Computed values

[transition-state theory on HSE06-D3(BJ)//r2SCAN+rVV10] amorphous SiO2 with 4.1 OH per nm², reaction O-H* + (O)2InMe* → (O)3In* + CH4 (later ligand exchange; following O-H* + InMe3 → O-InMe2* + CH4 and then O-H* + O-InMe2* → (O)2InMe* + CH4; the grafted In is bonded to two O of the surface), 1.45 nm² cell (remark: r2SCAN+rVV10 missed its lab check on barriers; may be largely strain; one patch of a glass that a learned potential made): log10 k (s⁻¹) for barrier crossing from the initial state of the path, 100 °C = -5.3, log10 k (s⁻¹) for barrier crossing from the initial state of the path, 200 °C = -1.5, log10 k (s⁻¹) for barrier crossing from the initial state of the path, 300 °C = 0.9, log10 k (s⁻¹) for barrier crossing from the initial state of the path, 400 °C = 2.6
[transition-state theory on rev-vdW-DF2//r2SCAN+rVV10] otherwise clean Si0.75Ge0.25(001)-(2×1) coherently strained to Si (−1.0% strain), reaction H* + H* → H2(g) (recombinative desorption) at the two atoms of one dimer (Ge-H and Ge-H), slab model with a 2.36 nm² lateral cell (remark: r2SCAN+rVV10 missed its lab check on barriers; a higher saddle may lie on the way; one random arrangement of the alloy; other bonds change too; the surface rearranged as it relaxed): log10(k/s⁻¹) at 400 °C = 1.1, log10(k/s⁻¹) at 600 °C = 4.0, log10(k/s⁻¹) at 800 °C = 5.8, log10(k/s⁻¹) at 1000 °C = 7.0
[transition-state theory on r2SCAN+rVV10] Si0.5Ge0.5 (001) 2x1, clean, fully strained to Si, in-plane strain −2.0%, reaction SiH4(g) → SiH3* + H* (dissociative adsorption) at the two atoms of one dimer (bare Ge and bare Ge), slab model with a 2.36 nm² lateral cell (remark: this method missed its lab check on barriers; one random arrangement of the alloy): log₁₀ of the first-order rate constant for reaction from the adsorbed state, in s⁻¹, at 800 °C = 9.2
[transition-state theory on RPBE//r2SCAN+rVV10] clean AlAs (110), reaction Zn (adatom) + Al (top layer) → Zn (top layer) + Al (adatom) (an adatom's exchange into the top layer), slab model with a 1.36 nm² lateral cell (remark: not checked against measurements): log10(k/s⁻¹) at 400 °C = 1.4, log10(k/s⁻¹) at 550 °C = 3.5, log10(k/s⁻¹) at 700 °C = 4.9
[transition-state theory on HSE06-D3(BJ)//r2SCAN+rVV10] hydroxylated α-Al2O3(0001), with 15.3 bridging OH per nm², reaction O-H* + SiH4 → O-SiH3* + H2 (first ligand exchange), 1.37 nm² cell (remark: r2SCAN+rVV10 missed its lab check on barriers): log₁₀ of the first-order rate constant for reaction from the adsorbed state, in s⁻¹, at 300 °C = -1.6, log₁₀ of the first-order rate constant for reaction from the adsorbed state, in s⁻¹, at 400 °C = 0.2
[transition-state theory on r2SCAN+rVV10] H-terminated Si(100)-(2×1) with one H per dimer atom, reaction Si-H* + GaEt3 → Si-GaEt2* + C2H6 (ligand exchange on a hydrogen-ended surface), simulation box cross-sectional area: 1.18 nm2 (remark: not checked against measurements): log10 of the first-order rate constant in s⁻¹ for barrier crossing from the adsorbed state at 100 °C = 0.7, log10 of the first-order rate constant in s⁻¹ for barrier crossing from the adsorbed state at 200 °C = 3.2, log10 of the first-order rate constant in s⁻¹ for barrier crossing from the adsorbed state at 300 °C = 4.9, log10 of the first-order rate constant in s⁻¹ for barrier crossing from the adsorbed state at 400 °C = 6.1
[transition-state theory on HSE06-D3(BJ)//r2SCAN+rVV10] H-covered silicon (001) surface with 2×1 periodicity, apart from the reaction site, containing one subsurface C atom just under the reaction site, reaction Ge2H6(g) → GeH3* + GeH3* (dissociative adsorption) at the two atoms of one dimer (bare Si and bare Si), slab model with a 2.36 nm² lateral cell (remark: r2SCAN+rVV10 missed its lab check on barriers; a lower path may exist): log₁₀ of the first-order rate constant for reaction from the adsorbed state, in s⁻¹, at 800 °C = 8.7, log₁₀ of the first-order rate constant for reaction from the adsorbed state, in s⁻¹, at 1000 °C = 9.2
[transition-state theory on rev-vdW-DF2//r2SCAN+rVV10] Ge(111) surface with H termination, reaction Cl(g) + H* → HCl(g) (abstraction by a radical) at a surface Ge atom, slab model with a 1.25 nm² lateral cell (remark: r2SCAN+rVV10 missed its lab check on barriers): log₁₀ of the first-order rate constant for reaction from the adsorbed state, in s⁻¹, at 300 °C = 10.8, log₁₀ of the first-order rate constant for reaction from the adsorbed state, in s⁻¹, at 400 °C = 11.2, log₁₀ of the first-order rate constant for reaction from the adsorbed state, in s⁻¹, at 500 °C = 11.5